Calculated properties

We ran PBEsol on Au4Ni (space group I4/mmm) and found that its cell volume per atom is 15.6 A^3/atom.
We ran PBEsol on Ag<sub>2</sub>Sb<sub>2</sub>TeSe (space group Pmc2<sub>1</sub>, no. 26) (m/n superlattice, m = 1, n = 1) and found that its cell volume per atom is 30.2 A^3/atom.